Computed values

At the r2SCAN+rVV10 with HSE06 band edges level, interstitial Na in CsNaTe (P4/nmm) (in the growth that favours it most) shows a formation energy with Fermi level at valence band top (charge +1) of -1.25 eV and a formation energy with Fermi level at valence band top (charge 0) of 1.58 eV.

According to HSE06 hybrid DFT, pyrochlore La₂Zr₂O₇(211) (top layer a half-occupied layer of LaZr, then 2 O, from the bulk band edges) has an ionization energy of 6.4 eV.

According to r2SCAN meta-GGA, the (001) surface of Gd2Mo3O12 (P-421m) (ending in O over Mo) has a surface energy of 0.6 J/m2.

At the r2SCAN+rVV10 level, C₄H₇N₈NaO₃(001) (P-1) (top layer O, then NaH) shows a surface energy of 0.3 J/m2.

At the r2SCAN meta-GGA level, Ca₃Ge₂As₄(100) (P2₁/c) (top layer Ca (out of CaGe), then a half-occupied layer of As, As, Ge (out of CaGe) and 2 Ca, from the bulk band edges) shows an electron affinity of 2.4 eV.

According to r2SCAN meta-GGA, CoPd₇(101) (I4/mmm) (top layer Pd, then Pd, Pd, Pd, Pd, Pd and Co) has a work function of 4.8 eV.

According to r2SCAN+rVV10 with HSE06 band edges, a Se-on-Te antisite (Se_Te) in Ge₄Te₃Se (R3m) (at the allowed chemical potentials that minimize its formation energy) has a formation energy with Fermi level at valence band top (charge 0) of 0.21 eV, a formation energy with Fermi level at valence band top (charge -1) of 1.09 eV and a formation energy with Fermi level at valence band top (charge -2) of 1.38 eV.

According to r2SCAN with HSE06 band edges, H in an interstitial position (Hᵢ) in B3 BeTe (at the allowed chemical potentials that minimize its formation energy) has a formation energy with Fermi level at valence band top (charge +1) of 1.49 eV and a formation energy with Fermi level at valence band top (charge -1) of 3.36 eV.

At the r2SCAN+rVV10 level, La₂BC (C2/m) shows a nearest neighbours (B–C) of 1.51 Å and a nearest neighbours (La–C) of 2.48 Å.

At the r2SCAN with HSE06 band edges level, Ca on Ga's site in Ca3Ga2N4 (C2/c) (remark: further charges may be stable) shows a unpaired electrons (charge 0) of 1 and a unpaired electrons (charge -1) of 0.00.

According to r2SCAN meta-GGA, Ta₆S(001) (P-1) (top layer TaS, then Ta) has a tensile surface stress averaged over directions of 3.3 N/m.

At the CCSD(T) embedded in RPA+ level, Clᵢ diffusion in Al₂O₃ (θ-phase, 1+ charge state) (remark: this method missed its lab check) shows a migration barrier (along [0 1 0]) of 0.25 eV.

According to r2SCAN+rVV10, K2PtCl6-type Rb₂ZrCl₆(110) (top layer a half-occupied layer of Cl, then Rb₂ZrCl₂, from the bulk band edges) has an electron affinity of 3.7 eV.

At the r2SCAN meta-GGA level, a vacancy on the O sublattice complexed with a Mg substitutional on Ti (V_O–Mg_Ti) in anatase TiO₂ (remark: Mg_Ti–v_O(+2) is lower with its parts further apart; the host may rearrange around Mg_Ti–v_O(+2)) shows a binding energy (positive if they attract) (Mg_Ti(0) + v_O(+2) → Mg_Ti–v_O(+2)) of 0.32 eV.

According to r2SCAN meta-GGA, RhSn₄(10-11) (P3₁21) (top layer a half-occupied layer of Sn, then 2 Sn) has a work function of 4.2 eV.

According to r2SCAN meta-GGA, a dilute Sr impurity in D0a Cu₃Al (remark: it replaces Al; with a chemical potential of -0.69 eV for the replaced atom) has a heat of solution from its element of 2.68 eV.

At the HSE06 hybrid DFT level, CuBe₂GaS₄(110) (I-42m) (top layer Be₂S₂, then CuGaS₂, from the bulk band edges) shows an electron affinity of 3.1 eV.

According to r2SCAN with HSE06 band edges, a Sb substitutional on Sn (Sb_Sn) in Ca₂SnO₄ (Pbam) (remark: further charges may be stable) has a unpaired electrons (charge +1) of 0.00 and a unpaired electrons (charge 0) of 1.

At the r2SCAN meta-GGA level, CaIn₂(0001) (P6₃/mmc) (top layer In, then In and, on the other side, top layer Ca, then In) shows a mean surface energy of 0.80 J/m² and a mean tensile surface stress averaged over directions of 0.1 N/m.

According to r2SCAN meta-GGA, DyB₂C₂(100) (P4/mbm) (top layer a half-occupied layer of Dy, then B) has a tensile surface stress averaged over directions of 0.1 N/m.

At the HSE06 hybrid DFT level, Cr₂P₅O₁₆(100) (P2/c) (top layer a half-occupied layer of O, then a half-occupied layer of O and O, from the bulk band edges) shows an electron affinity of 8.6 eV.

According to r2SCAN meta-GGA, a dilute La solute in Zr3CuO (Cmcm) (remark: it replaces Zr; with a chemical potential of -0.15 eV for the replaced atom) has a heat of solution from its element of 0.79 eV.

At the r2SCAN meta-GGA level, Y₅Ge₃(10-10) (P6₃/mcm) (top layer YGe, then Y and, on the other side, top layer Y, then Y and Ge) shows a mean surface energy of 1.37 J/m² and a mean tensile surface stress averaged over directions of 0.9 N/m.

According to r2SCAN meta-GGA, a dilute Te impurity in L10 MnIr (P4/mmm) (remark: it replaces Ir; with a chemical potential of -0.66 eV for the replaced atom) has a heat of solution from its element of 0.95 eV.